Computed values

When a Ga atom (bonded to 5 O; 2.54 Å from the defect) at an O vacancy with one H 2.8 Å away (charge -1; as H on metal; the missing O was bonded to 2 In and 2 Ga; the metals nearest to the vacant site are In at 1.8 Å, Ga at 1.9 Å, In at 2.2 Å, Ga at 2.5 Å and Ga at 3.6 Å) in amorphous In-Ga-O with In:Ga = 2:1 is calculated with HSE06 on r²SCAN geometries (remark: such values missed their lab check; a learned potential made the glass; metals trap two of the electrons, and in HSE06 such forms are almost never as stable as charge +1; includes a lasting rearrangement of the glass), the gallium-71 quadrupolar coupling C_Q is 20.7 MHz.